Simulation summary

| Compound | Symmetry | Theory | Result |
|---|---|---|---|
| K2Cr2NpS6 | C2/m | r²SCAN | average volume of potassium atoms by Bader partitioning 21.7 Å3; average volume of chromium atoms by Bader partitioning 10.0 Å3; average volume of neptunium atoms by Bader partitioning 18.8 Å3; average volume of sulfur atoms by Bader partitioning 28.8 Å3 |
| tetragonal LaPoCl | No. 129 | r²SCAN+rVV10 | average volume of lanthanum atoms by Bader partitioning 22.2 Å3; average volume of polonium atoms by Bader partitioning 42.5 Å3; average volume of chlorine atoms by Bader partitioning 24.2 Å3 |
| orthorhombic Ga3Pt2La3 | No. 63 | r²SCAN | average volume of lanthanum atoms by Bader partitioning 23.4 Å3; average volume of platinum atoms by Bader partitioning 28.2 Å3; average volume of gallium atoms by Bader partitioning 22.9 Å3 |
| monoclinic Al2PuK2Sb4 | No. 12 | r²SCAN+rVV10 | average volume of potassium atoms by Bader partitioning 22.8 Å3; average volume of plutonium atoms by Bader partitioning 23.0 Å3; average volume of aluminum atoms by Bader partitioning 10.9 Å3; average volume of antimony atoms by Bader partitioning 48.4 Å3 |